Simulation summary

Within PBE0-D3(BJ)//ωB97X-D3(BJ), the gas-phase protolysis W(OH)3F3 + H2O → W(OH)4F2 + HF (remark: the same calculation in ωB97M-V missed its lab check on transition metals' reaction enthalpies) is found to have a ΔHr(T = 298 K) of 30.6 kJ/mol. the reaction of RuO(NH2)F3 with NH3 to form RuO(NH2)2F2 and HF in the gas phase was studied in PW6B95-D3(BJ)//ωB97X-D3(BJ) (remark: the same calculation in ωB97M-V missed its lab check on transition metals' reaction enthalpies), where its ΔHr(T = 298 K) equals -37.9 kJ/mol. the gas-phase ligand-exchange reaction MoH2(O)Cl2 + BH3 → MoH3(O)Cl + BH2Cl was studied in CCSD(T)//ωB97X-D3(BJ) (remark: not checked against measurements), where its ΔHr(T = 298 K) equals -11.5 kJ/mol. Within ωB97M-V//ωB97X-D3(BJ), the gas-phase protolysis TiH2CpCl + H2 → TiH3Cp + HCl (remark: this method missed its lab check on transition metals' reaction enthalpies) is found to have a ΔHr(T = 298 K) of 199.9 kJ/mol, a ΔGr at 1 bar and 100 °C of 187.4 kJ/mol, a ΔGr at 1 bar and 200 °C of 184.2 kJ/mol, a ΔGr at 1 bar and 300 °C of 181.0 kJ/mol and a ΔGr at 1 bar and 400 °C of 177.9 kJ/mol. Within PBE0-D3(BJ)//ωB97X-D3(BJ), the gas-phase reaction Pt(MeCp)(CH3)3 + TiCl4 → Pt(MeCp)(CH3)2Cl + Ti(CH3)Cl3 (remark: not checked against measurements) is found to have a ΔHr(T = 298 K) of 80.0 kJ/mol. Within PBE0-D3(BJ)//ωB97X-D3(BJ), the oxidative addition reaction Mo(CO)5 + H2S → MoH(SH)(CO)5 in the gas phase (remark: the same calculation in ωB97M-V missed its lab check on transition metals' reaction enthalpies; the path may end in a higher isomer of the product) is found to have a ΔHr(T = 298 K) of -36.3 kJ/mol. the gas-phase ligand exchange HfF4 + SiCl4 → HfClF3 + SiCl3F was studied in PW6B95-D3(BJ)//ωB97X-D3(BJ) (remark: not checked against measurements), where its ΔHr(T = 298 K) equals -30.2 kJ/mol. the gas-phase oxidative addition Ru(cymene) + CH4 → RuH(cymene)(CH3) (cymene: p-cymene) was studied in r2SCAN-D4//ωB97X-D3(BJ) (ωB97X-V for some structures) (remark: the same calculation in ωB97M-V missed its lab check on transition metals' reaction enthalpies), where its ΔHr(T = 298 K) equals -109.9 kJ/mol. the gas-phase abstraction by OH from Ir(N,N'-dimethylacetamidinate)(CO)2, giving Ir(CH3NC(CH3)NCH2)(CO)2 + H2O (Me-amd: N,N'-dimethylacetamidinate) was studied in ωB97M-V//ωB97X-D3(BJ) (remark: this method missed its lab check on transition metals' reaction enthalpies), where its ΔHr(T = 298 K) equals -124.5 kJ/mol, its ΔGr at 1 bar and 100 °C equals -121.7 kJ/mol, its ΔGr at 1 bar and 200 °C equals -121.8 kJ/mol, its ΔGr at 1 bar and 300 °C equals -122.0 kJ/mol and its ΔGr at 1 bar and 400 °C equals -122.3 kJ/mol. the gas-phase reaction Ru(acac)2(CO) + SiH3NHSiH3 → RuH(N(SiH3)2)(acac)2(CO) (second reactant: a molecular model of an imide bridge; surface modeled: silicon nitride; acac: acetylacetonate) was studied in PBE0-D3(BJ)//ωB97X-D3(BJ) (remark: not checked against measurements; a species has a lower, rearranged form; the path may end in a higher isomer of the product), where its ΔHr(T = 298 K) equals 90.9 kJ/mol. Within PBE0-D3(BJ)//ωB97X-D3(BJ), the gas-phase reaction BCl3 + Si(CH3)3(N(CH3)2) → BCl2N(CH3)2 + SiCl(CH3)3 (remark: not checked against measurements) is found to have a ΔHr(T = 298 K) of -124.6 kJ/mol. the oxidative addition reaction RhCl3 + HF → RhHCl3F in the gas phase was studied in CCSD(T)//ωB97X-D3(BJ) (remark: the same calculation in ωB97M-V missed its lab check on transition metals' reaction enthalpies; a ground state's spin is unsure; a species has a lower, rearranged form), where its ΔHr(T = 298 K) equals 144.8 kJ/mol.